CuSn4 (Ccce), -1% uniaxial strain along [010]; WC; calculated bandgap energy: 0.00 eV